DFT results

Within rev-vdW-DF2, Np2O2IBr (space group Imma, orthorhombic) is found to have a volume of 22.6 Å³/atom.
MgPb2Sn2S5 (space group R3m) was studied in DFT-r2SCAN, where its volume equals 24.1 Å³/atom.
Ba4SeTe3 (space group Cmmm) was studied in AM05, where its volume equals 40.9 Å³/atom.
Within DFT-PBEsol, HfZrNb4Mo2B8 (space group P2/m, monoclinic) is found to have a volume of 12.1 Å³/atom.
Zr3Co2Ag (space group P4/mmm, tetragonal) was studied in DFT (LDA), where its volume equals 16.3 Å³/atom.
BeSiAs2 (space group Pmn2_1, orthorhombic) was studied in SOGGA11, where its volume equals 18.9 Å³/atom.
Within DFT-PBEsol, CsHSe (space group R3m, rhombohedral) is found to have a volume of 32.4 Å³/atom.
La4PdPSeS (space group P2/m, monoclinic) was studied in DFT-PBEsol, where its volume equals 26.4 Å³/atom.